DFT results

With r2SCAN+rVV10, we obtain for InAl3Te6 in P32 a magnetization M of 0.0 Bohr magnetons per atom.
With r2SCAN, we obtain for rubidium mercury cadmium fluoride (Rb2HgCdF6) in I4/m a magnetization M of 0.0 Bohr magnetons per atom.
With r2SCAN, we obtain for CaLaGe3 in Cmcm a magnetization M of 0.0 Bohr magnetons per atom.
With r2SCAN, we obtain for Mn3O(SeO3)3 in C2/m (remark: the magnetic order is undecided) a magnetization M of 0.2 Bohr magnetons per atom.